Simulation summary

1. Mg3HfTi2Pd6 [Cmmm]: optB86b-vdW density of states within about 0.4 eV of the Fermi level 0.861 states/eV per atom
2. Li2MgI4 [Cmmm]: PET-OMat-S (machine-learned potential) bulk modulus 15 GPa
3. rock-salt LuBi [Fm-3m], -1.5% strain along [001], no Poisson relaxation: PET-OMAD-S (machine-learned potential) energy relative to the unstrained cell 2.859 meV/atom, uniaxial stress, positive in tension -2.013 GPa
4. MgReS4 [Cmmm]: PBEsol magnetic moment 0.12 μB/atom
5. CoPt2Zn [P4mm], using the CoNi2Zn cell parameters: PBEsol magnetic moment 0.37 μB/atom
6. La3Ni2N6 [I4/mmm], using the La3Ni2O6 cell parameters: HSE06 computed band gap 0.00 eV
7. Cd5Mg2Te7 [R3m], -0.8% uniaxial strain along [0001]: PBEsol volume 34.0 Å³/atom
8. beta-BeO, under biaxial strain of +3% in the (100) plane, other dimensions fixed: r2SCAN electron effective mass 0.54 m_e